Calculated properties

## monoclinic HfSe₂I₂ (space group #12)
HSE06+D3 results
magnetization M: 0.0 μB per atom

## CdAlAsSe (space group R3m), neutral Se vacancy
r2SCAN meta-GGA results
ΔM_tot per vacancy: 0.00 Bohr magnetons

## MgNb2O4 (space group Pbcm)
HSE06 hybrid DFT results
enthalpy of formation: -2.6 eV atom⁻¹

## cubic CsFeO₂ (space group #227), start: r²SCAN
spin-polarised G0W0 from r2SCAN (with r2SCAN+U's spin-orbit coupling added) results
Eg (r²SCAN+G₀W₀+SOC): 4.23 eV
CBM exchange splitting Δex (G₀W₀/r²SCAN + SOC): 0.00 eV
spin-orbit-corrected offset of the lowest empty d level above EC in single-shot GW starting from r2SCAN: 0.00 eV

## (101̄4)-oriented rhombohedral ScTiN₂ surface (space group #166)
the study of adsorption in BEEF-vdW (on RPBE's structures) results
BEEF-vdW ensemble uncertainty in the O adsorption energy: 0.42 eV

## monoclinic MoAs₂Te₂O₁₀ (space group #15)
r2SCAN+rVV10 results
modulus of rigidity (G): 16 GPa
E: 39 GPa

## tetragonal Cs₂MnCl₄F₂ (space group #139)
r2SCAN+U+rVV10 results
density: 3.51 g/cm^3
energy relative to the most stable decomposition products: 31 meV per atom

## rhombohedral CoNiSi₄ (space group #166)
DFT (PBEsol) results
enthalpy of formation: -0.6 eV atom⁻¹

## rhombohedral CuGePSe (space group #160)
r2SCAN meta-GGA results
magnetization M: 0.0 μB per atom

## monoclinic CuPdSe₂ (space group #12)
r2SCAN meta-GGA results
cell volume per atom: 20 A^3/atom

## tetragonal CaPd₅Ge₂ (space group #139)
r2SCAN meta-GGA results
density: 9.17 g/cm^3
energy relative to the most stable decomposition products: 176 meV per atom
cohesion energy: 4.27 eV atom⁻¹
N(EF): 0.37 per eV per atom

## cubic barium polonide (space group #225)
r2SCAN+rVV10 results
density: 6.29 g/cm^3
energy relative to the most stable decomposition products: -279 meV per atom
cohesion energy: 4.20 eV atom⁻¹
measured: density 6.3 g/cm³ (halite type)

## tetragonal SnGeSi₂ (space group #122)
r2SCAN meta-GGA results
density: 4.26 g/cm^3
energy relative to the most stable decomposition products: 99 meV per atom
cohesion energy: 4.02 eV atom⁻¹

## orthorhombic NdIr₂B₂ (space group #70)
r2SCAN meta-GGA results
cell volume per atom: 15 A^3/atom

## (102)-oriented tetragonal BeGa₂S₄ surface (space group #82)
r2SCAN meta-GGA results
surface formation energy: 0.7 J/m^2

## (110)-oriented zirconium nickel stannide half-Heusler surface
r2SCAN+rVV10 results
IE (semilocal DFT): 4.57 eV
EA (semi-local DFT): 3.95 eV